{"compound": "lutetium oxyselenide (Lu2O2Se)", "space_group": "No. 164", "system": "(11-20)-oriented surface, 7.4 Å thin film", "method": "PET-MAD-S 1.6 (machine-learned potential)", "γ_surf [J/m²]": 1.3}
{"compound": "(100) Na4LiI5 surface", "space_group": "No. 71", "system": "8.9 Å thin film", "method": "PET-OMat-S (machine-learned potential)", "γ_surf [J/m²]": 0.2}
{"compound": "(110) chalcopyrite BeGeAs2 surface", "system": "7.6 Å thin film", "method": "DFT-PBEsol", "γ_surf [J/m²]": 0.9}
{"compound": "(001) Ag5Se4 surface", "space_group": "No. 87", "system": "8.6 Å thin film", "method": "BEEF-vdW", "remark": "doubtful: it includes the strain energy of another functional's geometry", "γ_surf [J/m²]": 0.1}
{"compound": "(11-20) Mg2YAs2 surface", "space_group": "No. 164", "system": "10.7 Å thin film", "method": "DFT-PBEsol", "γ_surf [J/m²]": 0.9}
{"compound": "(11-20) SrRhO6I surface", "space_group": "No. 149", "system": "10.4 Å thin film", "method": "HISS+SOC", "remark": "doubtful: it includes the strain energy of another functional's geometry", "γ_surf [J/m²]": 1.5}
{"compound": "RhAuSn2", "space_group": "P-3m1", "system": "(11-20) surface, 10.4 Å film", "method": "PET-OMAD-S (machine-learned potential)", "γ_surf [J/m²]": 1.1}
{"compound": "(100) Sr2AlO4 surface", "space_group": "No. 139", "system": "9.4 Å thin film", "method": "BLYP", "remark": "doubtful: it includes the strain energy of another functional's geometry", "γ_surf [J/m²]": 0.9}
{"compound": "Sc3Cu2", "space_group": "P4/mmm", "system": "(101) surface, 12.6 Å film", "method": "r2SCAN+D3(BJ)-ATM", "remark": "doubtful: it includes the strain energy of another functional's geometry", "γ_surf [J/m²]": 1.8}
{"compound": "(110) ScZrRuIn surface", "space_group": "No. 99", "system": "4.5 Å thin film", "method": "DFT (LDA)", "remark": "doubtful: it includes the strain energy of another functional's geometry", "γ_surf [J/m²]": 1.6}
{"compound": "(001) Tl2HgSiSe4 surface", "space_group": "No. 121", "system": "13.4 Å thin film", "method": "SG4", "γ_surf [J/m²]": 0.6}
{"compound": "(0001) Rh2Cu2Zn3 surface", "space_group": "No. 166", "system": "6.0 Å thin film", "method": "hybrid DFT (HSE06)", "remark": "doubtful: it includes the strain energy of another functional's geometry", "γ_surf [J/m²]": 1.4}
{"compound": "RuNiSi", "space_group": "Pnma", "system": "(001) surface, 10.4 Å film", "method": "MACE-MPA-0 (machine-learned potential)", "γ_surf [J/m²]": 2.6}
{"compound": "(10-10) PdAu3Cu2In3 surface", "space_group": "No. 189", "system": "6.6 Å thin film", "method": "vdW-DF3-opt1", "remark": "doubtful: it includes the strain energy of another functional's geometry", "γ_surf [J/m²]": 1.2}
{"compound": "(100) Ir3Zn7 surface", "space_group": "No. 12", "system": "6.7 Å thin film", "method": "DFT (r2SCAN)", "γ_surf [J/m²]": 1.8}
{"compound": "(100) ZrNiSi surface", "space_group": "No. 44", "system": "9.8 Å thin film", "method": "DFT (LDA)", "remark": "doubtful: it includes the strain energy of another functional's geometry", "γ_surf [J/m²]": 2.5}
{"compound": "(11-20) Ni2AgIn2 surface", "space_group": "No. 156", "system": "8.6 Å thin film", "method": "HSEsol", "remark": "doubtful: it includes the strain energy of another functional's geometry", "γ_surf [J/m²]": 1.2}
{"compound": "(010) Fr4RbBr5 surface", "space_group": "No. 71", "system": "10.9 Å thin film", "method": "DFT-PBEsol", "γ_surf [J/m²]": 0.1}
{"compound": "Ca3CrN3", "space_group": "Cmcm", "system": "(001) surface, 10.0 Å film", "method": "r2SCAN+rVV10", "remark": "doubtful: it includes the strain energy of another functional's geometry", "γ_surf [J/m²]": 1.0}
{"compound": "(11-20) ZnHfN2 surface", "space_group": "No. 166", "system": "9.9 Å thin film", "method": "DFT (r2SCAN)", "γ_surf [J/m²]": 1.4}
{"compound": "(100) Ta2NbWRu2 surface", "space_group": "No. 65", "system": "6.7 Å thin film", "method": "hybrid DFT (HSE06)", "remark": "doubtful: it includes the strain energy of another functional's geometry", "γ_surf [J/m²]": 2.9}
{"compound": "(110) IrCu8 surface", "space_group": "No. 139", "system": "10.8 Å thin film", "method": "DFT (r2SCAN)", "γ_surf [J/m²]": 1.7}
{"compound": "(110) Ca2AgIn surface", "space_group": "No. 51", "system": "9.1 Å thin film", "method": "SevenNet-0 (machine-learned potential)", "γ_surf [J/m²]": 0.5}
{"compound": "(110) NiAu2 surface", "space_group": "No. 139", "system": "4.0 Å thin film", "method": "hybrid DFT (HSE06)", "remark": "doubtful: it includes the strain energy of another functional's geometry", "γ_surf [J/m²]": 0.7}